{"compound": "TiZrS4", "space_group": "P-1", "method": "HSE", "remark": "doubtful: it includes the strain energy of another functional's geometry", "enthalpy of mixing ΔH_mix from the P21/c end members TiS2 and ZrS2 [meV/atom]": 17.27}